When an In atom (neighbours O at 2.09, 2.12, 2.21, 2.26 and 2.27 Å; nearest metal Ga at 2.93 Å; 2.42 Å from the defect) at an O vacancy holding one H (charge 0; as H on metal; the missing O was bonded to 1 In, 1 Ga and 2 Zn; nearest metals Ga at 1.8 Å, Zn at 2.1 Å, In at 2.4 Å, Zn at 2.6 Å and Ga at 2.6 Å) in amorphous InGaZnO4 (cooled at 270 K/ps) is calculated with LAK on r2SCAN geometries (remark: a learned potential made the glass; this form is never the stable one in HSE06), the net s spin on the atom (in its PAW sphere) is 0.055 electrons, the net p spin on the atom (in its PAW sphere) is 0.071 electrons and the net d spin on the atom (in its PAW sphere) is 0.014 electrons.